Calculations on PtSSe (R3m) (R3m order with 12% unlike pairs) with r2SCAN+D3(BJ) yield a ΔH_f of -0.5 eV atom⁻¹.
With DFT-LDA, we obtain for CaMgS2 (Pmmn) a ΔH_f of -1.9 eV atom⁻¹.
With PET-MAD-S 1.6 (machine-learned potential), we obtain for ZrTi3Bi2P2 (P3m1) a ΔH_f of -0.9 eV atom⁻¹.
With DFT (PBEsol), we obtain for BaS6 (C2/c) a ΔH_f of -0.6 eV atom⁻¹.
In the lab, Ni3Sn (P63/mmc) shows a formation enthalpy of -93.8 kJ/mol (LT, 298 K). With TM, we obtain for D019 Ni3Sn (remark: doubtful: it includes the strain energy of another functional's geometry) a ΔH_f of -0.3 eV atom⁻¹.
With DFT (PBEsol), we obtain for orthorhombic Ag2GeSSe2 (No. 36) a ΔH_f of -0.2 eV atom⁻¹.
With optPBE-vdW, we obtain for rhombohedral Sr8CuN4 (No. 166) (remark: doubtful: it includes the strain energy of another functional's geometry) a ΔH_f of -0.6 eV atom⁻¹.
Calculations on YNiGeSi (Cmcm) with DFT (r2SCAN) yield a ΔH_f of -0.9 eV atom⁻¹.
Calculations on hexagonal ZnPbGe4N2 (No. 187) with optB88-vdW yield a ΔH_f of 0.3 eV atom⁻¹.
Experiment gives Cu2GeSe3 (Imm2) a formation enthalpy of -173.9 kJ/mol (298 K, EMF). With DFT (PBEsol), we obtain for orthorhombic Cu2GeSe3 a ΔH_f of -0.2 eV atom⁻¹.
With DFT (PBEsol), we obtain for monoclinic Fe2CoNi3 (No. 10) a ΔH_f of 0.0 eV atom⁻¹.
In experiments on SnSe2 (P-3m1), the formation enthalpy is -124.7 kJ/mol (298 K). Calculations on 1T-SnSe2 (No. 164) with rVV10 yield a ΔH_f of -0.3 eV atom⁻¹.
Calculations on SrCaP4 (C2) with DFT (r2SCAN) (remark: doubtful) yield a ΔH_f of -0.8 eV atom⁻¹.
With hybrid DFT (HSE06), we obtain for monoclinic SrWAs3 (No. 12) (remark: doubtful: it includes the strain energy of another functional's geometry) a ΔH_f of -0.2 eV atom⁻¹.
Calculations on Sc4Fe2O (I4/mmm) with DFT (PBEsol) yield a ΔH_f of -0.7 eV atom⁻¹.
Calculations on Li3MgIn4 (P-4m2) with DFT (r2SCAN) yield a ΔH_f of -0.2 eV atom⁻¹.
Calculations on tetragonal Y2InGa2N5 (No. 107) with WC (remark: doubtful: it includes the strain energy of another functional's geometry) yield a ΔH_f of -0.7 eV atom⁻¹.
With DFT-LDA, we obtain for hexagonal HgSnSeTe (No. 186) (remark: doubtful: it includes the strain energy of another functional's geometry) a ΔH_f of -0.1 eV atom⁻¹.
With DFT (PBEsol), we obtain for tetragonal LiAgAlInS4 (No. 82) a ΔH_f of -0.9 eV atom⁻¹.
Calculations on Ca3SO6 (R-3) with DFT (PBEsol) yield a ΔH_f of -2.3 eV atom⁻¹.
With DFT (r2SCAN), we obtain for monoclinic CsLiCdSe2 (No. 8) a ΔH_f of -1.2 eV atom⁻¹.
Calculations on trigonal Zr3TaSn2 (No. 164) with hybrid DFT (HSE06) (remark: doubtful: it includes the strain energy of another functional's geometry) yield a ΔH_f of -0.4 eV atom⁻¹.
With TPSS, we obtain for monoclinic wolframite ScNbO4 (remark: doubtful: it includes the strain energy of another functional's geometry) a ΔH_f of -3.1 eV atom⁻¹.
Calculations on FeCdGe2As4 (I-4) with MACE-MPA-0 (machine-learned potential) yield a ΔH_f of 0.0 eV atom⁻¹.